First-principles data

| Compound | Symmetry | Case | Theory | Remark | Surface energy [J/m²] |
|---|---|---|---|---|---|
| Ag2GeS3 | Imm2 | (100) surface, 7.6 Å film | mBEEF | doubtful: it includes the strain energy of another functional's geometry | 0.14 |